r²SCAN+D3(BJ) predicts that BN [Fm-3m] has an energy difference ΔE with respect to the zincblende phase of 1865 meV atom⁻¹. PBE predicts that rock-salt boron phosphide (remark: doubtful: it includes the strain energy of another functional's geometry) has an energy difference ΔE with respect to the zincblende phase of 1085 meV atom⁻¹. r²SCAN+rVV10 gives rock-salt zinc selenide (remark: doubtful: it includes the strain energy of another functional's geometry) an energy difference ΔE with respect to the zincblende phase of 288.2 meV atom⁻¹. PBE predicts that silicon carbide (SiC) [P3m1] has an energy difference ΔE with respect to the zincblende phase of 0.38 meV atom⁻¹. PBE predicts that hexagonal zinc sulfide (started as wurtzite) has an energy difference ΔE with respect to the zincblende phase of 2.84 meV atom⁻¹.